Simulation summary

r²SCAN on r²SCAN+rVV10 geometries run on amorphous-phase MgSiO3, reaction Mg-O + H2 → Mg-H + H-O of one molecule with one Mg-O bond, at one 2.21 Å bond picked as typical, with the attacked Mg bonded to 5 O, and the leaving O to 2 Si and 1 Mg at angles of 90° and 120° to the bond (remark: barely checked against measurements; a learned potential made the glass; other bonds change too; probably about 0.2 eV too low, to judge by coupled cluster on molecules; the search is unsure in glasses with a metal; the highest of 2 saddles) finished: ΔE‡ (relative to the separated gas molecule and glass) = 2.73 eV, energy barrier relative to the most stable pre-reaction complex at the bond = 2.68 eV
optB88-vdW//rev-vdW-DF2 run on the reaction Ru(cymene)(chd)* + O* → Ru(cymene)* + cyclo[CH(O)CH2CH2CHCHCH]* on Ru(0001) precovered with 7.5 O per nm², 1.59 nm² cell, chd: 1,3-cyclohexadiene, cymene: p-cymene (remark: the same calculation in rev-vdW-DF2 missed its lab check on clean surfaces' barriers; includes a transfer of charge that depends on the cell, and is probably overstated; the path may rise further; only an estimate, as no saddle converged) finished: activation barrier with respect to the separately adsorbed reactants = 1.43 eV
HSE06 on r²SCAN+rVV10 geometries run on vacancy-compensated Ga-doped Hf0.5Zr0.5O2 (monoclinic, P21/c) with 12.5% Ga on cation sites and 3.12% vacancies on O sites, clamped to the polar phase's (001) plane at 0% biaxial strain, in its own lowest orientation, one quasi-random Hf14Zr14Ga4O62 cell (remark: not checked against measurements) finished: total energy difference with respect to the Pca2_1 ferroelectric film = -44.3 meV per formula unit
transition-state theory on RPBE with r²SCAN+rVV10's prefactor run on single Rh atom adsorbed on Au(100) (remark: the same calculation in r2SCAN+rVV10 missed its lab check on barriers; the adatom is metastable, as it's lower once it enters or rearranges the surface; functionals disagree on its spin) finished: hopping rate per path in the easiest direction at 25 °C = 1.4e-06 s⁻¹, hopping rate per path in the easiest direction at 100 °C = 0.0069 s⁻¹, hopping rate per path in the easiest direction at 250 °C = 110 s⁻¹, hopping rate per path in the easiest direction at 400 °C = 25000 s⁻¹
PBEsol on r²SCAN+rVV10 geometries run on short-circuited ZrB2(0001)/Al0.75Y0.25N(0001)/ZrB2(0001) capacitor with a wurtzite film and B-terminated electrodes, 8 cation planes thick, ordered alloy with zigzag chains of the rarer cation, AlB2-type ZrB2 strained to fit the film, abrupt single-domain model (remark: the same calculation in HSE06 missed its lab check; the electrode is strained by up to 5.6%) finished: EC − EF at the interface that the polarisation points away from = 0.72 eV, electron injection barrier at the electrode to which the polarization points = 1.68 eV, hole Schottky barrier height with polarization pointing away from the interface = 2.00 eV, hole Schottky barrier height with polarization pointing toward the interface = 1.04 eV
RPBE//rev-vdW-DF2 run on decomposition of adsorbed Ta(CH3O)(NH3) to adsorbed Ta(CH3O)(NH2) and adsorbed H on the nitrogen-terminated (10-11) face of ε-TaN (remark: this method puts whole depositions too far uphill) finished: ΔE_rxn (species adsorbed separately) = -1.41 eV
r²SCAN + T-matrix run on diamond cubic Si, point defect N_i, charge -1 (remark: not checked against measurements; rough, as an atom is too loosely held to be harmonic; its structure depends on the supercell's size) finished: lowest phonon scattering resonance frequency (sharp or broad) from phase-shift analysis = 1.2 THz
HSE06 (partly with r²SCAN force constants) + T-matrix and Boltzmann transport run on zincblende GaAs, point defect Ni_Ga, neutral, 3 unpaired electrons, 1e20 defects/cm³ (remark: the same calculation in r2SCAN missed its lab check; leaves out scattering by the defect's spin or reorientation; from a small supercell, whose images affect the defect strongly) finished: phonon thermal conductivity at 200 K = 40.9 W/(m·K), phonon thermal conductivity at 400 K = 22.8 W/(m·K), phonon thermal conductivity at 600 K = 15.7 W/(m·K)